{"compound": "copper (110) surface, bare before adsorption, with 2.8 × 10¹⁴ F atoms/cm² adsorbed", "system": "periodic surface cell, 0.72 nm² in area", "method": "r²SCAN+rVV10", "remark": "from a provisional projection", "mean F-Cu ICOHP (added F bonded to 2 Cu) [eV]": -1.62, "mean F-Cu bond order ICOBI (added F bonded to 2 Cu)": 0.17}